Computed values

Compound, Space group, Theory, Result
GaZr3N2, P63/mmc, DFT-r2SCAN, "phonon-limited resistivity at 300 K along the best direction in r2SCAN, with any correction for spin-orbit coupling 67.41 μΩ cm"
AuMgSb, F-43m, DFT-r2SCAN, root-mean-square Fermi velocity 6.42 10⁵ m/s; plasma frequency along a 2.58 eV; plasma frequency along b 2.58 eV; plasma frequency along c 2.58 eV
TaLi7O6, R3, DFT-r2SCAN, volume 9.2 Å³/atom
SrMo2O12P2, P21/c, DFT-r2SCAN, lattice thermal conductivity in its best direction at 300 K by the Boltzmann equation in r2SCAN 2.99 W/(m K)